We ran rev-vdW-DF2 on r2SCAN+rVV10 geometries on one H2 molecule on free-standing monolayer 1H-MoS2 with two neighbouring S vacancies in the upper face (remark: r2SCAN+rVV10 missed its lab check on the few such cases measured; the molecule can also react with the sheet) and found that its signed depth of the upper-side physisorption well (negative if bound) is -0.066 eV. When one H2S molecule on suspended single-layer hexagonal BN with a 10-atom vacancy of two fused hexagonal rings, each of the 8 rim atoms bearing one H (the relaxed defect's two sides differ, and one is called the upper) is calculated with rev-vdW-DF2 on r2SCAN+rVV10 geometries (remark: r2SCAN+rVV10 missed its lab check on the few such cases measured), the signed depth of the upper-side physisorption well (negative if bound) is -0.255 eV. When atomic P on the Mo(100) surface (1.3 P atoms/nm², most stable site) is calculated with RPBE on rescaled rev-vdW-DF2 geometries (remark: the same calculation in rev-vdW-DF2 missed its lab check on pure metals), the energy of adsorption per phosphorus atom from PH3 gas with 3/2 H2 gas given off (negative for an exothermic process) is -2.93 eV.